First-principles data

Compound, Space group, System, Theory, Result
PaHfO4, P2/c, -, r2SCAN meta-GGA, total magnetic moment per atom 0.00 μB per atom
Al2Ge5O13, P-1, -, G0W0 with the Bethe-Salpeter equation (from r2SCAN), theoretical optical energy gap from BSE on top of G0W0 5.06 eV; lowest zero-momentum exciton energy E_X (G0W0/BSE) 5.06 eV; theoretical E_b of the optical-gap exciton 0.31 eV
(001)-oriented Ti2AgCd surface, P4mm, slab: large, r2SCAN meta-GGA, fluorine adsorption energy calculated with the r²SCAN functional -0.86 eV
BaLu2Te4, R-3m, -, r2SCAN+rVV10, total magnetic moment per atom 0.00 μB per atom
FeSiB, C2/m, -, r2SCAN meta-GGA, mean atomic volume 10.0 A^3/atom
Cs2KCu44Ag6, P-3m1, -, DFT (PBEsol), mean atomic volume 16.3 A^3/atom
Bi16Ge2Si10O47(O2), P1, -, HSE06 hybrid DFT, mean atomic volume 14.8 A^3/atom
PbLa3Mo6O24, P1, -, r2SCANh, theoretical minimum vertical gap between the valence and conduction bands 2.22 eV; theoretical fundamental gap including spin–orbit effects 2.20 eV; theoretical density 5.15 g/cm3